Calculated properties

DD-r2SCAN run on zinc-blende GaP (F-43m), Pt on Ga's site, net spin 1 μB at charge 0 and 0 μB at charge -1 (remark: the spin is unsure) finished: mass-weighted displacement ΔQ between charge states 0 and -1 = 3.03 amu^½ Å, maximum ionic displacement between the 0 and -1 charge states = 0.15 angstrom
r2SCAN-D4//ωB97X-D3(BJ) run on the gas-phase oxidative addition Ru(dmbd)(CO)2 + CH3OH → RuH(CH3O)(dmbd)(CO)2, dmbd: 2,3-dimethylbutadiene (remark: the same calculation in ωB97M-V missed its lab check on transition metals' reaction enthalpies; a species has a lower, rearranged form) finished: molar reaction enthalpy ΔrH at T = 298 K = -11.3 kJ mol⁻¹
optB88-vdW//rev-vdW-DF2 run on reaction Al(Me-amd)(CH3)* → Al(CH3)* + Me-amd* on Al/Cu-terminated θ-CuAl2(101), Me-amd: N,N'-dimethylacetamidinate (remark: this method puts whole depositions too far uphill) finished: ΔE_rxn (species adsorbed separately) = 0.36 eV
RPBE on r2SCAN+rVV10 geometries run on short-circuited Ru(0001)/HfO₂(111)/Ru(0001) capacitor with a polar Pca2_1 film, 6 cation planes thick, hcp Ru strained to fit the film, abrupt single-domain model, polarization counted from cubic fluorite, with 1/2 O added for each outermost cation at its top interface, polarized away from the top interface (remark: the same calculation in HSE06 missed its lab check) finished: electron injection barrier at the electrode from which the polarization points away = 2.48 eV, Φn (P pointing toward the interface) = 2.17 eV, depth of the valence-band maximum below the electrode Fermi level (P away from the interface) = 2.04 eV, depth of the valence-band maximum below the electrode Fermi level (P toward the interface) = 2.35 eV
PBEsol run on B diffusion along the coincidence interface of Ru(0001) with Si-terminated 3C-SiC(111), matched at 4:3 surface cells, rotated by 30°, SiC strained by 1.4% and 1.4% (remark: the same calculation in r2SCAN missed its lab check; an idealized interface) finished: barrier to interstitial diffusion of B along [21̄1̄0] = 2.31 eV, barrier to interstitial diffusion of B along [011̄0] = 2.31 eV
r2SCAN+rVV10 run on SiOₓ glass (x = 1.5, simulated as Si₄₄O₆₆), one Ar atom, at one cell's bottleneck, in a ring of 7 Si and 5 O atoms, centred 2.28 Å from the nearest atom of the undisturbed glass, closest contact Ar to O 2.66 Å (remark: the glass is a bond-switching model; the top is approximate, as no saddle converged) finished: length of the diffusive jump over the energy barrier = 6.6 angstrom, largest shift in position of a glass atom from before to after the hop = 0.3 angstrom, saddle-point energy of that single hop relative to its higher-energy endpoint (lower-precision settings) = 1.08 eV, migration energy Em for that individual jump from its deeper side, computed with coarser settings = 1.37 eV
r2SCAN run on Ti (No. 194), substitutional Re on the Ti site at the maximum of the generalized stacking fault energy (GSFE) curve for 1/3[1̄21̄0] slip on the (101̄0) plane (remark: not checked against measurements; a lower structure may be missing; this method probably overstates the magnetism) finished: segregation energy at the site closest to the fault plane (negative = bound) = -0.474 eV, minimum segregation energy among sites near the fault, negative if attractive = -0.654 eV
ωB97X-D3(BJ) run on oxidative addition reaction Ru(CH₂CHCHCH₂)(CO)₂ + HBr → RuH(CH₂CHCHCH₂)Br(CO)₂ in the gas phase (remark: a species has a lower, rearranged form) finished: r(Br···H) in the product (cleaved bond) = 2.90 angstrom, BO_Mayer(Br–H) of the broken bond in the product = 0.00, newly formed Ru–Br bond distance in the product = 2.55 angstrom, Mayer bond order of the new Ru-Br bond in the product = 0.71, newly formed Ru–H bond distance in the product = 1.57 angstrom, Mayer bond order of the new Ru-H bond in the product = 0.86
r2SCAN run on Cu (No. 225), pair of substitutional silver (replacing copper) and interstitial boron atoms, 108-site supercell, 4.07 Å apart, sharing 1 host neighbour, B beside 6 Cu finished: relaxation volume difference ΔΩ_rel (pair minus sum of isolated defects) = 0.0 Å³, greatest distance moved by a host atom = 0.20 angstrom, Ag Bader charge = -0.18 e, minimum Ag-Cu distance = 2.55 angstrom, distance of the silver atom from its nominal lattice position = 0.03 angstrom, B Bader charge = -0.24 e
harmonic transition-state theory on RPBE//rev-vdW-DF2 run on CH₃CH(CH₃)OH* dissociation to CH₃CH(CH₃)O* + H* on (CH₃)₃CN/Mo(110) with 2.9 (CH₃)₃CN species/nm², 1.75 nm² cell (remark: may be too fast, as any rise to the separated fragments isn't counted; the reactant is unbound in this method, so this means little) finished: lg(k_fwd/s⁻¹) at 200 °C = 8.3, lg(k_fwd/s⁻¹) at 300 °C = 8.9, lg(k_fwd/s⁻¹) at 400 °C = 9.4
r2SCAN run on ZrHfO₄ (No. 7), complex of an yttrium-for-zirconium substitution and an aluminum-for-zirconium substitution, polar orthorhombic phase, Hf and Zr in alternate (001) planes, charge 0, atom: Al with 6 O at 1.84 to 2.17 Å, part of the defect finished: ground-state partial charge on aluminum from Bader analysis = 2.51 e
LAK on r2SCAN geometries run on amorphous Ga2O3, O atom (bonded to 3 Ga; 2.70 Å from the defect) at an O vacancy (charge 0; the missing O was bonded to 3 Ga; nearest metals Ga at 1.4 Å, Ga at 1.7 Å, Ga at 2.3 Å, Ga at 3.3 Å and Ga at 3.4 Å) (remark: such values missed their lab check; a learned potential made the glass; includes a lasting rearrangement of the glass) finished: ¹⁷O QCC (C_Q) = 6.24 MHz